{"formula": "interstitial O near the orthorhombic Hf0.5Zr0.5O2(100)/amorphous Al2O3 interface", "case": "0.6 Å into the orthorhombic Hf0.5Zr0.5O2 from interface 1, bonded to 1 Al + 1 Hf + 1 O + 1 Zr at charge +2, bonded to 1 Al + 1 Hf + 1 Zr at charge -2", "xc": "HISS", "remark": "one site in one model; shallow levels aren't counted; the defect moves or rebonds away from this site", "stable charge state with the Fermi level at the VBM of orthorhombic Hf0.5Zr0.5O2 [e]": 2, "stable charge state with the Fermi level at the CBM of orthorhombic Hf0.5Zr0.5O2 [e]": -2}
{"formula": "interstitial H near the orthorhombic Hf0.5Zr0.5O2(100)/amorphous SiO2 interface", "case": "6.4 Å into the amorphous SiO2 from interface 1, bonded to 1 O at charge +1, bonded to 1 Si at charge -1", "xc": "HSE06", "remark": "one site in one model; shallow levels aren't counted; its depth differs with its charge", "stable charge state with the Fermi level at the VBM of orthorhombic Hf0.5Zr0.5O2 [e]": 1, "stable charge state with the Fermi level at the CBM of orthorhombic Hf0.5Zr0.5O2 [e]": -1}